Calculated properties

Q: What does r²SCAN+rVV10 give for a neutral vacancy on the oxygen sublattice in tetragonal Ag₂BaO₂ [I4₁/amd]?
A: The vacancy-induced Δμ_tot is 0.00 μB.